Calculated properties

[DFT (PBEsol)] monoclinic Na (elemental sodium) (space group C2/m): shortest Na–X distance (X any atom) = 3.683 Å